Calculated properties

With r²SCAN, we obtain for Be on the Mg site in cubic ordered Mg0.125Zn0.875Se [F-43m] (chemically ordered alloy) a nearest-neighbor Be-Se distance (charge state 0) of 2.28 Å and a Be off-site displacement, q = 0 of 0.00 Å.

With HSE06, we obtain for a missing Si atom in zircon-type HfSiO4 (charge +2, spin 2, about Cs symmetry, nucleus: O with 1 O at 1.32 Å and 1 Hf at 2.27 Å, 6.44 Å from the atom with the most spin) (remark: a lower, rearranged state exists; the state is in doubt) a Fermi contact hyperfine coupling a_iso of ¹⁷O of -12.9 MHz, an anisotropic ¹⁷O hyperfine coupling constant b (A∥ = a + 2b) of -23.8 MHz, a Voronoi atomic spin population ρ of 0.552 electrons, a s contribution to the site's PAW-sphere spin magnetisation of 0.010 electrons and a p contribution to the site's PAW-sphere spin magnetisation of 0.454 electrons.

Calculations on a Mn adatom on bare RuO2(110) (no chemical reaction with the support) with RPBE (remark: the same calculation in r2SCAN+rVV10 missed its lab check; the slab's magnetism may be an artefact) yield an adsorption energy relative to the isolated gas-phase atom (positive = exothermic) of 3.15 eV.

Calculations on an unsupported ultrathin film of rutile-phase TiO2 (P42/mnm) consisting of 6 cation planes parallel to (110) (1 Al_Ti and 1 H_i in a bare 2×1 cell of 38 Å², dopants in the first cation layer) with r2SCAN on r2SCAN+rVV10 geometries (remark: not checked against measurements) yield a solution energy (taking up corundum and H2O and giving off rutile TiO2) of -0.141 eV per Al and a vacuum-level offset of the doped film minus that of the undoped film (dopant-side face relative to the opposite face) of -0.87 eV.

Calculations on Si on the Sr site in Aurivillius-phase SrBi2Ta2O9 [Cmc2_1] (at the chemical-potential limit giving the lowest formation energy, Δμ(Si) = -4.79 eV, Δμ(Sr) = -5.01 eV (elemental references)) with r2SCAN with HSE06 band edges (remark: not checked against measurements) yield a formation energy E_f of the defect with charge +2 for a Fermi level at the top of the valence band of -1.94 eV, a formation energy E_f of the defect with charge 0 for a Fermi level at the top of the valence band of 5.10 eV and a defect formation energy at mid-gap of 1.83 eV.

Calculations on an ordered monolayer of the sulfonic acid C4H10O3S (R-SO3H → RSO3* + ½ H2, R = butyl) on bare Al(111) surface (coverage 4.15 molecules nm⁻², 2 per surface cell) with rev-vdW-DF2 (remark: this kind of calculation missed its lab check; such changes were mostly too negative; a thicker slab binds a little more weakly) yield a ΔWF upon coating of -0.91 eV.

Calculations on a pair made of Te on the As site and an As-on-Ga antisite in cubic GaAs (charge 0, spin 1/2, about C3v symmetry, nucleus: As with 4 Ga at 2.44 to 2.45 Å, 5.53 Å from the atom with the most spin, mean of 3 alike) with HSE06 (remark: the isotropic part lacks core polarization; in a test radical the isotropic part was over 25% off the all-electron value) yield a ⁷⁵As hyperfine principal component A_1 (ordered by increasing magnitude) of 48.2 MHz, a ⁷⁵As A-tensor principal value (second largest in magnitude) of 49.4 MHz and a ⁷⁵As hyperfine principal component A_zz (largest in magnitude) of 60.2 MHz.

Calculations on an excess fluorine atom in a-Ti37Al27C36 (in one cell, at the highest saddle of the easiest endless path, with nearby atoms Al 1.73, Ti 2.01, Al 2.54 Å away, without zero-point energy) with RPBE on rescaled r2SCAN geometries (remark: not checked against measurements; a site's energy may be too low, if the glass itself settled; a cell of the glass isn't fully settled; the settled glass's own saddles weren't calculated, which makes the barrier unsure; a most stable site has a host atom moved to another place, and a lower one may have been missed; for H in metallic glasses such barriers are mostly above the measured ones; a learned potential made the glass) yield a diffusivity activation energy (E_a) of 1.59 eV.

Calculations on C on Ge's site next to interstitial F in diamond-cubic Ge [Fd-3m] (at the measured lattice, charge -1, C2v symmetry, local vibrational mode: the highest of 3) with r²SCAN (remark: the cell may be too small) yield a mode kinetic energy fraction on the defect C of 0.94, a mode kinetic energy fraction on the defect F of 0.03 and an angle of the mode eigenvector to a ⟨100⟩ axis at the defect's carbon atom of 0 deg.

With dielectric-dependent r2SCAN hybrid on r2SCAN geometries, we obtain for substitutional Cd on the In site at the P-core 30° Shockley partial in cubic InP [F-43m] (Burgers vector 1/6⟨112⟩, line along ⟨110⟩, glide plane (111), core structure: glide set, with its core atoms paired along the line, one defect per 16.7 Å of line) (remark: the same calculation in r2SCAN missed its lab check in Si; includes the potential of a charged line, which depends on the cell) a binding energy to the dislocation in charge state -1 (positive = attractive) of 0.41 eV.

Calculations on the band of the in-plane vibration of H bonded to three Mo (mixed with the up-and-down vibration of H bonded to three Mo; the lower in wavenumber of 2 such; one mode per cell) at the reacting site before the step Et* + H* → C2H6 (earlier: C2H6 dissociates at a bond to H) on clean Mo(110) surface (1.1 nm² per periodic cell) with rev-vdW-DF2 (remark: not checked against measurements) yield an IR intensity per cell from the dynamic dipole normal to the surface of 0.5 km/mol.

Calculations on Be on the Y site in trigonal YOF with r2SCAN with HSE06 band edges (remark: this method missed its lab check) yield a lowest charge state that is stable of -1 e.

With r2SCAN+rVV10 on rescaled rev-vdW-DF2 geometries, we obtain for the tetragonal MoSi2(110) surface (Mo/Si-terminated) containing one Sb-on-Si point defect at a depth of 4.5 Å (remark: the same calculation in rev-vdW-DF2 missed its lab check on pure metals) an E_form(Sb_Si) with respect to SbH3(g) − 3/2 H2(g) and solid Si of 0.81 eV.

With r²SCAN, we obtain for an In atom (bonded to 6 O; 3.98 Å from the defect) at interstitial H (charge -1; as H on metal; nearest metals In at 1.8 Å, In at 2.1 Å, In at 2.8 Å, In at 2.9 Å and In at 3.5 Å) in a-InGaO (In:Ga = 3:1) (remark: such values missed their lab check, which had only other elements; a learned potential made the glass; usually not the lowest form at this charge) an indium-115 quadrupolar coupling C_Q of 183 MHz and an asymmetry η_Q of the quadrupole coupling tensor of 0.55.

With TASK, we obtain for an O vacancy with added H near the interface of SiO2 on the polar faces of 4H-SiC (depth 2.6 Å in a-SiO2 from interface 1, on Si-face 4H-SiC (0001)) (remark: one site in one model; the passivant doesn't stay bonded at the defect; the same calculation in HSE06 missed its lab check) a thermodynamic transition level ε(+1/0) relative to the 4H-SiC valence band maximum of 0.90 eV and a thermodynamic transition level ε(0/-1) relative to the 4H-SiC valence band maximum of 2.16 eV.

With rev-vdW-DF2, we obtain for the band of the symmetric N-C stretch of CH3 bonded to N (mixed with the motion of the slab's own bonds; 4 modes per cell) at the reacting site after the step C-H* + Hf(NMe2)4 → C-Hf(NMe2)3* + HNMe2 on diamond(111), with one H on each top C atom (0.9 nm² cell) (remark: the product may have lower forms) an average bond length for the stretching mode of 1.455 Å.

Calculations on Co on the Ti site in anatase TiO2 (charge +2, spin 3/2, about C1 symmetry, nucleus: O with 1 Co at 1.85 Å and 2 Ti at 1.97 Å, 1.85 Å from the atom with the most spin) with HSE06 (remark: a lower, rearranged state exists) yield an oxygen-17 hyperfine interaction tensor eigenvalue closest to zero of -2.89 MHz, an intermediate-magnitude principal value of the ¹⁷O hyperfine tensor of 3.06 MHz, a largest-magnitude principal value of the ¹⁷O hyperfine tensor of -6.17 MHz and an A_iso^core(¹⁷O) of 0.96 MHz.

With PBEsol + defect scattering theory, we obtain for interstitial O next to a vacancy of Al in Al3Zr [I4/mmm] (vacancy on the 4d Al site, D023 structure) (remark: not checked against measurements) a direction-averaged residual resistivity per atomic percent in the dilute limit of 31.5 μΩ cm per at.%.

Calculations on the gas-phase reaction TaHCl4 + H2 → TaH2Cl3 + HCl with CCSD(T)//ωB97X-D3(BJ) (remark: the same calculation in ωB97M-V missed its lab check on transition metals' reaction enthalpies) yield a ΔH_r(T = 298 K) of 133.1 kJ mol⁻¹.

Calculations on vanadium on the La site in A-type La2O3 (charge 0, spin 1, about C3v symmetry, nucleus: V with 4 O at 1.91 to 1.97 Å, part of the defect and with the most spin) with r2SCAN on HSE06 geometries (remark: not checked against measurements) yield a C_Q(⁵¹V) of 0.83 MHz.

With r²SCAN, we obtain for monoclinic Ni3Sn4 [C2/m] (Ni3Sn4-type structure, axes b < c < a, β = 105°, in shear on (001) along [010], other stresses relaxed) a change in volume when sheared to 1.4% strain of 0.0 %, a change in volume when sheared to 3.5% strain of 0.1 %, a change in volume when sheared to 7% strain of 0.3 %, a change in volume when sheared to 10.5% strain of 0.7 %, a change in volume when sheared to 14% strain of 1.3 % and a change in volume when sheared to 16.3% strain of 1.7 %.

With r2SCAN+rVV10 on rescaled rev-vdW-DF2 geometries, we obtain for one rhodium atom incorporated on the titanium sublattice of TiSi at 0.4 Å below the Si/Ti-terminated (210) face (axis convention b < c < a) (remark: the same calculation in rev-vdW-DF2 missed its lab check on pure metals) a substitution energy of Rh for Ti relative to bulk Rh and bulk Ti of -0.02 eV and an energy of the impurity at this site relative to the same kind of site 5.1 Å deep (negative means more stable here) of -1.32 eV.

Calculations on an In vacancy near the heterointerface of In0.5Ga0.5As grown pseudomorphically on InP(001) (5.1 Å deep in In0.5Ga0.5As, measured from interface 1, 4-fold coordinated by As) with TASK (remark: one site in one model; a metastable level in HSE06; the defect moves or rebonds away from this site; the same calculation in HSE06 missed its lab check) yield a +3/+2 CTL relative to the In0.5Ga0.5As VBM of 0.12 eV.

Calculations on an O atom (neighbours Ga at 1.89 Å (which has 5 O), Zn at 2.05 Å (4 O), Zn at 2.15 Å (4 O), In at 2.16 Å (5 O)) in amorphous indium gallium zinc oxide with an atomic ratio of In:Ga:Zn = 1:1:2 (quenched sample no. 5, free of defects, convolved with a 1 eV broadening function, energies calibrated on the observed peak of ZnO) with r2SCAN with half a core hole (remark: not checked against measurements; a learned potential made the glass) yield an O K-edge XANES peak height (absolute cross section, peak 1 of 2) of 1.27 Mb and an O K-edge XAS peak cross-section (peak 2 of 2) of 0.90 Mb.

Calculations on a pair made of a Li interstitial defect and a substitutional Pt dopant in c-Si (charge -1, spin 1, about Cs symmetry, nucleus: Pt with 4 Si at 2.32 to 2.35 Å and 1 Li at 2.45 Å, part of the defect and with the most spin) with HSE06 (remark: transition-metal guests' couplings missed their lab check; the ground state is unsure; sensitive to the k-mesh; much of the isotropic part may be the PAW potential's error; rough, as it's sensitive to the k-mesh; the orbital term is left out, and may be large) yield a ¹⁹⁵Pt hyperfine A-tensor eigenvalue closest to zero of 77.0 MHz, an intermediate-magnitude principal value of the ¹⁹⁵Pt hyperfine tensor of 78.0 MHz, a principal component of A(¹⁹⁵Pt) with the largest absolute value of -269 MHz and a ¹⁹⁵Pt isotropic hyperfine coupling, core-polarization part of -175 MHz.

Calculations on a single Pd atom adsorbed at the B step edge (triangular microfacet) of Ir(111) with transition-state theory on r2SCAN+rVV10 (remark: this method missed its lab check on barriers; the program warned about an electronic state) yield a hopping rate per path for step descent at 25 °C of 490 s⁻¹, a hopping rate per path for step descent at 100 °C of 40000 s⁻¹, a hopping rate per path for step descent at 250 °C of 6.2e+06 s⁻¹ and a hopping rate per path for step descent at 400 °C of 1e+08 s⁻¹.

Calculations on an O atom (neighbours Zn at 2.01 Å (which has 5 O), In at 2.20 Å (6 O), In at 2.21 Å (6 O), In at 2.22 Å (4 O); 2.66 Å from the defect) at an O vacancy holding two H (charge 0; as two H on metals; the missing O was bonded to 3 In and 1 Zn; nearest metals In at 2.0 Å, Zn at 2.1 Å, In at 2.2 Å, In at 2.3 Å and Zn at 3.6 Å) in amorphous In-Ga-Zn oxide (In:Ga:Zn = 2:1:2) with r²SCAN (remark: such values missed their lab check; a learned potential made the glass) yield a ¹⁷O C_Q of 3.15 MHz and an asymmetry η_Q of the quadrupole coupling tensor of 0.63.

Calculations on antisite disorder in VSi2 [P6222] (long-range order parameter 0.76, where 1 is ordered and 0 random, begun with parallel moments, atoms at rest, averaged over directions) with LDA + Kubo-Greenwood on PBEsol geometries (remark: not checked against measurements; the host has few or slow carriers, so it may be off severalfold) yield a spin-resolved residual resistivity for spin aligned with the starting magnetization of 410 μΩ·cm and a single-spin-channel residual resistivity ρ_0 (spin antiparallel to the initial magnetisation) of 410 μΩ·cm.

Calculations on the pre-reaction complex of the gas-phase ligand exchange WHCl4 + AlH3 → WH2Cl3 + AlH2Cl (total electron spin 1/2) with PW6B95-D3(BJ)//ωB97X-D3(BJ) (remark: not checked against measurements; strong spin-orbit coupling is left out) yield an enthalpy at 298 K with respect to the infinitely separated reactants of -120.6 kJ mol⁻¹.

With rev-vdW-DF2, we obtain for the band of the antisymmetric Si-N stretch of N bonded to Hf and two Si (one mode per cell) at the reacting site after the step N-HfCl3* + N2H4 → N-HfCl2(NHNH2)* + HCl (earlier: HfCl4 binds at N-H and loses Cl as HCl) on (0001)-oriented β-Si3N4 with 6.0 NH2 and 6.0 NH surface species per nm² (1.5 nm² per periodic cell) (remark: not checked against measurements; the product may have lower forms) an IR intensity per cell from the dynamic dipole normal to the surface of 47 km/mol.

With harmonic transition-state theory on RPBE//rev-vdW-DF2, we obtain for the reaction Ru(CH3)Cp(CO)2* + H* → Ru(CH3)(CO)2* + CpH* on Ru(0001) precovered with 10.1 H per nm² (slab cell with a surface area of 1.59 nm²) (remark: the layer rearranges into a higher form than its reference, and a lower one may exist; the search may have missed a lower arrangement of the layer; the path may rise further; only an estimate, as no saddle converged; may be too fast, as any rise to the separated fragments isn't counted) a base-10 logarithm of the per-site forward rate constant in s⁻¹ at 200 °C and unit coverages of -13.4, a base-10 logarithm of the per-site forward rate constant in s⁻¹ at 300 °C and unit coverages of -8.5 and a base-10 logarithm of the per-site forward rate constant in s⁻¹ at 400 °C and unit coverages of -5.0.

Calculations on a Ga atom (bonded to 5 O; 3.60 Å from the defect) at interstitial H (charge -1; as a hydroxyl; nearest metals Ga at 2.4 Å, In at 2.7 Å, Ga at 2.8 Å, Ga at 3.1 Å and Ga at 3.2 Å) in amorphous In-Ga oxide (In:Ga = 1:2) with HSE06 on r2SCAN geometries (remark: such values missed their lab check; a learned potential made the glass; metals trap two of the electrons, and in HSE06 such forms are almost never as stable as charge +1; includes a lasting rearrangement of the glass) yield a NQCC C_Q for Ga-71 of 6.8 MHz.